Calculations on Mo on Al's site in wurtzite AlN [P63mc] (charge 0, spin 1/2, about Cs symmetry, nucleus: N with 3 Al at 1.87 Å and 1 Mo at 2.22 Å, 2.22 Å from the atom with the most spin) with DD-PBE0 on HSE06 geometries (remark: the ground state is unsure) yield an isotropic ¹⁴N hyperfine coupling a of -2.34 MHz, an axial ¹⁴N hyperfine coupling b (A∥ = a + 2b) of 1.28 MHz, a quadrupole coupling eQVzz/h of ¹⁴N of 0.89 MHz and a net spin on the atom (in its Voronoi cell) of 0.019 electrons.